Simulation summary

r2SCAN predicts that yttrium aluminium monoclinic (YAM) (at 300 K) has a median phonon mean free path for heat conduction of 29 nm, a median group velocity of heat-carrying phonons of 3.4 km s⁻¹ and a median phonon scattering time for heat-carrying modes of 8.0 ps. r2SCAN + SOC gives holes in LaInGeS4 in P21 a maximum S²σ/τ at 300 K of 8.6 ×10¹⁰ W/(m K² s), a maximum S²σ/τ at 600 K of 19 ×10¹⁰ W/(m K² s) and a maximum S²σ/τ at 900 K of 27 ×10¹⁰ W/(m K² s). HSE06 predicts that ZnSbF7 in Imma has an ε_∞ of 1.92, a refr. index of 1.39, a birefringence of 0.023, a reflectivity below the band gap of 0.026 and an α_el of 7.96 Å³ per formula unit. r2SCAN gives Na2Cu(NO3)4 in P21/c a N rms displacement from equilibrium along a, ⟨u_a²⟩^(1/2), at 298 K of 0.142 angstrom, a root-mean-square displacement of nitrogen atoms along b at 298 K of 0.132 angstrom, a r.m.s. amplitude of thermal vibration of N along the c-axis at T = 298 K of 0.144 angstrom, an O rms displacement from equilibrium along a, ⟨u_a²⟩^(1/2), at 298 K of 0.179 angstrom, a root-mean-square displacement of oxygen atoms along b at 298 K of 0.162 angstrom and a r.m.s. amplitude of thermal vibration of O along the c-axis at T = 298 K of 0.175 angstrom.